Q: What does rev-vdW-DF2 give for dicobalt hexacarbonyl tert-butylacetylene adsorbed on bare Mo(110) (molecular adsorption, coverage 0.65 nm⁻²) (remark: the same calculation in r2SCAN+rVV10 missed its lab check; partly dissociated, with a bond stretched by over 18%)?
A: The E_slab+ads − E_slab − E_ads,free is -8.51 eV.

Q: What does RPBE-D3//r²SCAN+rVV10 give for MoOCl4(ads) on bare monoclinic-phase WO3(001) (molecular adsorption, coverage 0.92 nm⁻²) (remark: not checked against measurements)?
A: The E_slab+ads − E_slab − E_ads,free is -0.78 eV.

Q: What does RPBE-D3//r²SCAN+rVV10 give for atomic F adsorbed on Si0.5Ge0.5(100)-(2×1), with one Cl on each dimer atom (at an adsorbate coverage of 0.82 per square nanometre) (remark: not checked against measurements; one random arrangement of the alloy; a bond of the surface opens)?
A: The E_slab+ads − E_slab − E_ads,free is -3.79 eV and the ΔE_ads relative to ½ F2(g) is -2.81 eV.

Q: What does RPBE//rev-vdW-DF2 give for adsorbed NH3 on Al-terminated RuAl(100) (remark: the same calculation in rev-vdW-DF2 missed its lab check)?
A: The chemisorption or physisorption energy (negative if bound) is -0.57 eV.

Task: estimate the rev-vdW-DF2//r²SCAN+rVV10 result for InCl3 adsorbed on β-Si3N4(0001) with 6.0 NH2 and 6.0 NH per nm² (coverage 0.67 per nm², intact) (remark: not checked against measurements; counts from the monomer, though the vapour can be largely dimers).
Answer: E_slab+ads − E_slab − E_ads,free -1.79 eV

Q: What does HSE06-D3//r²SCAN+rVV10 give for atomic F adsorbed on bare Ge(111), with adatoms and rest atoms (2×2) (at an adsorbate coverage of 0.60 per square nanometre) (remark: the same calculation in r2SCAN+rVV10 missed its lab check; the gap nearly closes, so it's sensitive to the cell and method)?
A: The E_slab+ads − E_slab − E_ads,free is -4.31 eV and the ΔE_ads relative to ½ F2(g) is -3.53 eV.

Task: estimate the rev-vdW-DF2 result for Y(MeCp)3 adsorbed on bare Cu(111) (molecular adsorption, coverage 0.67 nm⁻²) (remark: the same calculation in r2SCAN+rVV10 missed its lab check).
Answer: E_slab+ads − E_slab − E_ads,free -0.98 eV

Task: estimate the RPBE-D3//r²SCAN+rVV10 result for hydroxylated monoclinic HfO2(-111) with 2.3 terminal OH, 2.3 bridging OH and 2.3 H2O per nm², with CO2 adsorbed (molecular adsorption, coverage 0.76 nm⁻²) (remark: not checked against measurements).
Answer: E_slab+ads − E_slab − E_ads,free -0.08 eV

Task: estimate the RPBE//rev-vdW-DF2 result for I/MoSi2(112) (tetragonal, Si termination, O precoverage 14.5 nm⁻²) (surface cell area 1.24 nm²) (remark: the same calculation in rev-vdW-DF2 missed its lab check on clean surfaces; the surface itself rearranges; the layer has a lower arrangement that the search missed; may include a further rebuilding of the surface).
Answer: chemisorption or physisorption energy (negative if bound) -2.26 eV and weakening of adsorption relative to the clean surface (positive if weaker) 0.06 eV

Q: What does HSE06-D3//r²SCAN+rVV10 give for ZnEt2 adsorbed on chlorinated rutile TiO2(110), with 2.6 terminal Cl and 2.6 bridging Cl per nm² (molecular adsorption, coverage 0.87 nm⁻²) (remark: not checked against measurements; depends on the slab's thickness; at best metastable, as a reacted form is lower in r2SCAN+rVV10)?
A: The E_slab+ads − E_slab − E_ads,free is -1.17 eV.

Task: estimate the r²SCAN+rVV10 result for GeH4 adsorbed on a freestanding MoS2 monolayer with one S vacancy per 16 top-layer S sites (molecular adsorption, coverage 0.72 nm⁻²) (remark: not checked against measurements).
Answer: E_slab+ads − E_slab − E_ads,free -0.22 eV

Q: What does RPBE//rev-vdW-DF2 give for SiH2I2* on NiSi(010) (Ni/Si termination, cell with b < a < c) (remark: the same calculation in rev-vdW-DF2 missed its lab check; some starts fell apart, so it may be short-lived)?
A: The chemisorption or physisorption energy (negative if bound) is -0.23 eV and the formation energy w.r.t. HI(g) + SiH4(g) + H2(g) is -1.45 eV.

Q: What does rev-vdW-DF2//r²SCAN+rVV10 give for acetic acid adsorbed on amorphous InGaZnO4 with 6.9 OH per nm² (molecular adsorption, coverage 0.86 nm⁻²) (remark: not checked against measurements; one small patch, and a learned potential made the glass; the surface is metastable, as it has a lower form)?
A: The E_slab+ads − E_slab − E_ads,free is -1.14 eV.

Q: What does vdW-DF2 give for TiCl4 adsorbed on bare Ru(10-10) (coverage 1.09 per nm², intact) (remark: the same calculation in r2SCAN+rVV10 missed its lab check)?
A: The E_slab+ads − E_slab − E_ads,free is -2.62 eV.

Task: estimate the rev-vdW-DF2//r²SCAN+rVV10 result for atomic Cl adsorbed on zinc-blende ZnS(110), with one H2S for each top Zn, a third of them split into SH and H (at an adsorbate coverage of 0.82 per square nanometre) (remark: not checked against measurements; the surface is metastable, as it has a lower form; at best metastable, as a reacted form is lower in r2SCAN+rVV10).
Answer: E_slab+ads − E_slab − E_ads,free -1.44 eV and ΔE_ads relative to ½ Cl2(g) -0.03 eV

Q: What does RPBE-D3//r²SCAN+rVV10 give for 1,3-dimethylimidazol-2-ylidene adsorbed on diamond(100)-(2×1), with one H on each dimer atom (molecular adsorption, coverage 0.99 nm⁻²) (remark: not checked against measurements)?
A: The E_slab+ads − E_slab − E_ads,free is -0.47 eV.

Q: What does rev-vdW-DF2//r²SCAN+rVV10 give for Ta(NMe2)5 adsorbed on amorphous Al2O3 with 7.2 OH per nm² (molecular adsorption, coverage 0.45 nm⁻²) (remark: not checked against measurements; partly dissociated, with a bond stretched by over 18%; one small patch, and a learned potential made the glass; the surface is metastable, as it has a lower form; at best metastable, as a reacted form is lower in r2SCAN+rVV10; a bond of the surface opens)?
A: The E_slab+ads − E_slab − E_ads,free is -1.26 eV.

Task: estimate the RPBE-D3//r²SCAN+rVV10 result for iPrOH adsorbed on AlN(0001), with NH2 on three in four of the top Al atoms and NH3 on the rest (coverage 1.00 per nm², intact) (remark: not checked against measurements; the slab has an unscreened polarization field).
Answer: E_slab+ads − E_slab − E_ads,free -0.48 eV

Task: estimate the ωB97M-V//r²SCAN+rVV10 result for ZnEt2 adsorbed on hydroxylated wurtzite ZnO(10-10), with 3.0 terminal OH, 3.0 bridging OH and 3.0 H2O per nm² (coverage 0.75 per nm², intact) (remark: not checked against measurements).
Answer: E_slab+ads − E_slab − E_ads,free -0.79 eV

Task: estimate the HSE06-D3//r²SCAN+rVV10 result for dicobalt hexacarbonyl tert-butylacetylene adsorbed on fluorinated β-Ga2O3(010), with 2.9 terminal F and 8.7 bridging F per nm² (molecular adsorption, coverage 0.73 nm⁻²) (remark: not checked against measurements; the surface is metastable, as it has a lower form).
Answer: E_slab+ads − E_slab − E_ads,free -1.23 eV

Task: estimate the r²SCAN+rVV10 result for H2O adsorbate on a clean ZrN(100) substrate (molecular adsorption, coverage 0.73 nm⁻²) (remark: this method missed its lab check; the program warned about an electronic state).
Answer: E_slab+ads − E_slab − E_ads,free -0.81 eV

Q: What does HSE06-D3//r²SCAN+rVV10 give for CF4 on α-cristobalite SiO2(101) with 4.9 single silanols per nm² (molecular adsorption, coverage 0.61 nm⁻²) (remark: the same calculation in r2SCAN+rVV10 missed its lab check)?
A: The E_slab+ads − E_slab − E_ads,free is -0.17 eV.

Task: estimate the r²SCAN+rVV10//rev-vdW-DF2 result for Co(tmeda)Cl2 adsorbed on Co(0001) (tmeda: tetramethylethylenediamine) (remark: the same calculation in rev-vdW-DF2 missed its lab check; a bond is so stretched that an adsorbate may be little more than its pieces; some starts fell apart, so it may be short-lived).
Answer: chemisorption or physisorption energy (negative if bound) -3.31 eV and formation energy w.r.t. Co(s) + CH4(g) + NH3(g) + HCl(g) + H2(g) 1.70 eV

Task: estimate the rev-vdW-DF2 result for MeSO3H adsorbed on bare β-Mo2N(001) (molecular adsorption, coverage 0.69 nm⁻²) (remark: the same calculation in r2SCAN+rVV10 missed its lab check; the surface is metastable, as it has a lower form; at best metastable, as a reacted form is lower in r2SCAN+rVV10).
Answer: E_slab+ads − E_slab − E_ads,free -1.26 eV

Task: estimate the r²SCAN+rVV10 result for CH4 adsorbed on fluorinated monoclinic ZrO2(-111), with 18.0 F per nm² (coverage 0.75 per nm², intact) (remark: not checked against measurements; the surface is metastable, as it has a lower form).
Answer: E_slab+ads − E_slab − E_ads,free -0.19 eV

Q: What does RPBE-D3//r²SCAN+rVV10 give for ZnEt2 adsorbed on hydroxylated hexagonal La2O3(0001), with 10.0 OH per nm² (molecular adsorption, coverage 0.83 nm⁻²) (remark: not checked against measurements; one of several forms of this termination; the surface is metastable, as it has a lower form)?
A: The E_slab+ads − E_slab − E_ads,free is -0.89 eV.

Task: estimate the r²SCAN+rVV10 in VASP result for Pt(MeCp)Me3 adsorbed on Si(100)-(2×1), with one F on each dimer atom (molecular adsorption, coverage 0.85 nm⁻²) (remark: not checked against measurements).
Answer: E_slab+ads − E_slab − E_ads,free -0.55 eV

Task: estimate the r²SCAN+rVV10//rev-vdW-DF2 result for HF adsorbed on the Al/Ni termination of NiAl(110) (remark: the same calculation in rev-vdW-DF2 missed its lab check).
Answer: chemisorption or physisorption energy (negative if bound) -0.27 eV

Q: What does RPBE//rev-vdW-DF2 give for HI adsorbed on the Al/Sc termination of Al3Sc(111) (remark: the same calculation in rev-vdW-DF2 missed its lab check)?
A: The chemisorption or physisorption energy (negative if bound) is -0.10 eV.

Q: What does r²SCAN+rVV10 give for OH adsorbed on hydroxylated rutile SnO2(110), with 4.7 terminal OH and 4.7 bridging OH per nm² (molecular adsorption, coverage 0.78 nm⁻²) (remark: not checked against measurements; depends on the slab's thickness; at best metastable, as a reacted form is lower in r2SCAN+rVV10)?
A: The E_slab+ads − E_slab − E_ads,free is -0.53 eV.

Q: What does rev-vdW-DF2 give for Al(C2H5)F2 adsorbed on Al-terminated Al3Ta(110) (remark: this method missed its lab check)?
A: The chemisorption or physisorption energy (negative if bound) is -2.16 eV and the formation energy referenced to solid Al and gas-phase CH4, HF and H2 is -3.42 eV.

Task: estimate the rev-vdW-DF2 result for SiH3CH2CHCH2 adsorbed on Si-terminated IrSi(011) (axes b < a < c) (remark: this method missed its lab check; a pose with a barely broken bond is lower; some starts fell apart, so it may be short-lived).
Answer: chemisorption or physisorption energy (negative if bound) -1.22 eV and formation energy w.r.t. CH4(g) + SiH4(g) + H2(g) 1.82 eV